Computed values

SrCaMgPAs (Cmc21) by HSE06 hybrid DFT (remark: without LO-TO splitting) => maximum zone-center phonon frequency (no LO-TO splitting) 337 cm-1
Al2NiRh (Cm, monoclinic) by r2SCAN meta-GGA => formation energy per atom -0.78 eV atom⁻¹
MoRhRu5W (Amm2, orthorhombic) by r2SCAN meta-GGA => room-temperature resistivity 17.2 μΩ·cm
As2LaNi2Zn (P-3m1, trigonal) by GGA-PBEsol => B_0 120 GPa
BaSr2CaSe4 (P2/m) by DFT-LDA => computed band gap E_g 1.92 eV
AgInSTe (I212121) by HSE06 hybrid DFT => computed band gap E_g 1.15 eV
B3InN4 (P-43m, cubic) by SCAN => CBM effective mass 0.83 m0
arsenic(III) oxychloride (P4/nmm, tetragonal) by SevenNet-0+D3(BJ) (machine-learned potential) => average volume per atom 17.3 Å3/atom
VSnS3Te (P3m1) by DFT-LDA => net spin moment 0.18 Bohr magnetons per atom
Lu2Ni2Te (P-6m2, hexagonal) by GGA-PBEsol => electronic density of states near the Fermi level (within about 0.2 eV) 1.121 states/eV per atom, Voigt–Reuss–Hill shear modulus 31.04 GPa, isotropic Young's modulus in the Voigt–Reuss–Hill (VRH) scheme 83.36 GPa, elastic stiffness constant C11 124.5 GPa, elastic stiffness constant C12 71.51 GPa, elastic stiffness constant C13 68.55 GPa
SrAgZnGa2 (I-4m2) by GGA-PBEsol => lowest optical phonon frequency at Γ (imaginary shown as negative) 50.90 cm-1, phonon-limited basal-plane resistivity at 300 K 22.45 μΩ·cm, c-axis electron-phonon resistivity at 300 K 16.30 μΩ·cm, electron-phonon coupling constant λ 0.561, 300 K electron mean free path 6.284 nm
LaO6PbSb (P312, trigonal), (11-20) biaxial strain, ε = +1% by r2SCAN meta-GGA => computed min. direct gap 2.796 eV
CoIr3 (Pm-3m, cubic) by r2SCAN meta-GGA (remark: doubtful: a missing or small moment may come from starting with too little spin, or none) => electronic density of states near the Fermi level (within about 0.2 eV) 1.366 states/eV per atom, average v_F 3.947 10⁵ m/s, unscreened plasma energy averaged over polarisation directions 8.546 eV, directionally averaged resistivity–mean free path product 3.995 10⁻¹⁶ Ω m²
HfTiZn4 (F-43m, cubic) by r2SCAN-L (remark: doubtful: differences from other cells or methods may come from unequal k-meshes, smearings or other settings) => largest local spin magnetic moment μ_spin 1.164 μB
OPt4S2SeTe4 (Cm, monoclinic) by r2SCAN+rVV10 => computed band gap E_g 0.00 eV
GaGeMn (P4/nmm, tetragonal) by GGA-PBEsol => electronic density of states near the Fermi level (within about 0.2 eV) 0.644 states/eV per atom, spin polarization near the Fermi level -55.18 %, largest local spin magnetic moment μ_spin 1.772 μB; vs observed: ordered moment = 1.66 μB (Cu2Sb type, for Mn, M(I) site)